ScHf9N12 in P2/m, (310) surface, slab: large | learned potential, on a structure that it relaxed and DFT didn't | sulfur adsorption energy predicted by a machine-learning interatomic potential on a structure optimised by the potential rather than by DFT -1.67 eV